Formula	Symmetry	System	Theory	Remark	b(⁹¹Zr) (axial hf coupling, A∥ = a + 2b) [MHz]
monoclinic zirconia	P2$_1$/c, no. 14	germanium incorporated on the zirconium sublattice neighboring germanium incorporated on the zirconium sublattice (Ge$_{\mathrm{Zr}}$–Ge$_{\mathrm{Zr}}$), charge +1, spin 1/2, about Ci symmetry, nucleus: Zr with 7 O at 2.01 to 2.31 Å, 2.26 Å from the atom with the most spin, mean of 2 alike	r²SCAN on HSE06 geometries	the isotropic part lacks core polarization; in a test radical the isotropic part was over 25% off the all-electron value	-0.98